Calculated properties

compound & symmetry & theory & G [GPa] & elastic modulus (E) [GPa] \\
\hline
La3InGe & Fmm2, No. 42 & r2SCAN & 24 & 62 \\